crystal & space group & method & result \\
\hline
RhIr$_{2}$Zn$_{3}$Ga$_{3}$ & P-62m, No. 189 & r2SCAN meta-GGA & interband ε2 (0.5 eV) 70; interband ε2 (0.75 eV) 28; interband ε2 (1 eV) 31; interband ε2 (1.25 eV) 28; interband ε2 (1.5 eV) 17; interband ε2 (2 eV) 12 \\
ScHf$_{2}$Zn$_{6}$ & P6/mmm, No. 191 & r2SCAN meta-GGA & interband ε2 (0.5 eV) 52; interband ε2 (0.75 eV) 20; interband ε2 (1 eV) 20; interband ε2 (1.25 eV) 24; interband ε2 (1.5 eV) 22; interband ε2 (2 eV) 13 \\
Sc$_{4}$Rh$_{2}$CuZn & R-3m, No. 166 & r2SCAN meta-GGA & interband ε2 (0.5 eV) 87; interband ε2 (0.75 eV) 34; interband ε2 (1 eV) 17; interband ε2 (1.25 eV) 8.7; interband ε2 (1.5 eV) 6.9; interband ε2 (2 eV) 7.9 \\
LaPd$_{6}$Ge$_{4}$ & P-6m2, No. 187 & r2SCAN meta-GGA & interband ε2 (3 eV) 12; interband ε2 (5 eV) 8.1 \\
LaMnCuSi$_{2}$ & I-4m2, No. 119 & r2SCAN meta-GGA & interband ε2 (0.5 eV) 12; interband ε2 (0.75 eV) 19; interband ε2 (1 eV) 19; interband ε2 (1.25 eV) 20; interband ε2 (1.5 eV) 20; interband ε2 (2 eV) 20 \\
YCuAgSi$_{2}$ & I-4m2, No. 119 & r2SCAN meta-GGA & interband ε2 (0.5 eV) 15; interband ε2 (0.75 eV) 37; interband ε2 (1 eV) 27; interband ε2 (1.25 eV) 19; interband ε2 (1.5 eV) 19; interband ε2 (2 eV) 16 \\
NbVSi$_{2}$As$_{2}$ & P4mm, No. 99 & r2SCAN meta-GGA & interband ε2 (0.5 eV) 32; interband ε2 (0.75 eV) 20; interband ε2 (1 eV) 14; interband ε2 (1.25 eV) 16; interband ε2 (1.5 eV) 18; interband ε2 (2 eV) 19 \\
LiHfSnS$_{4}$ & Imma, No. 74 & r2SCAN meta-GGA & interband ε2 (3 eV) 3.4; interband ε2 (5 eV) 4.9 \\